First-principles data

When H interstitial defect in amorphous InGaZnO₄ is calculated with HISS (remark: a learned potential made the glass; not checked against measurements), the standard deviation of ε(+1/-1) across sites (hydride only for q = -1) is 0.21 eV.